gaseous InMe(NEt2), name: (diethylamido)(methyl)indium; binary-encounter-Bethe (BEB) theory on Hartree-Fock orbitals with an ωB97M-V threshold (remark: not checked against measurements); electron-impact ionization rate coefficient (Maxwellian electrons, kT = 2 eV) 9.5e-16 m³/s; electron-impact ionization rate coefficient (Maxwellian electrons, kT = 3 eV) 5.6e-15 m³/s; electron-impact ionization rate coefficient (Maxwellian electrons, kT = 5 eV) 3e-14 m³/s; electron-impact ionization rate coefficient (Maxwellian electrons, kT = 10 eV) 1.4e-13 m³/s
gaseous InH(OH2), name: aquahydridoindium; binary-encounter-Bethe (BEB) theory on Hartree-Fock orbitals with an ωB97M-V threshold (remark: not checked against measurements); electron-impact ionization rate coefficient (Maxwellian electrons, kT = 2 eV) 8.5e-16 m³/s; electron-impact ionization rate coefficient (Maxwellian electrons, kT = 3 eV) 4.2e-15 m³/s; electron-impact ionization rate coefficient (Maxwellian electrons, kT = 5 eV) 1.8e-14 m³/s; electron-impact ionization rate coefficient (Maxwellian electrons, kT = 10 eV) 6.7e-14 m³/s
gaseous MgCl(NH2), name: amidochloromagnesium; binary-encounter-Bethe (BEB) theory on Hartree-Fock orbitals with an ωB97M-V threshold (remark: not checked against measurements); electron-impact ionization rate coefficient (Maxwellian electrons, kT = 2 eV) 2.8e-16 m³/s; electron-impact ionization rate coefficient (Maxwellian electrons, kT = 3 eV) 2.2e-15 m³/s; electron-impact ionization rate coefficient (Maxwellian electrons, kT = 5 eV) 1.4e-14 m³/s; electron-impact ionization rate coefficient (Maxwellian electrons, kT = 10 eV) 6.7e-14 m³/s
gaseous AlBr3(NCMe), name: (acetonitrile)tribromoaluminium; binary-encounter-Bethe (BEB) theory on Hartree-Fock orbitals with an ωB97M-V threshold (remark: not checked against measurements); electron-impact ionization rate coefficient (Maxwellian electrons, kT = 2 eV) 6.8e-16 m³/s; electron-impact ionization rate coefficient (Maxwellian electrons, kT = 3 eV) 5.5e-15 m³/s; electron-impact ionization rate coefficient (Maxwellian electrons, kT = 5 eV) 3.4e-14 m³/s; electron-impact ionization rate coefficient (Maxwellian electrons, kT = 10 eV) 1.6e-13 m³/s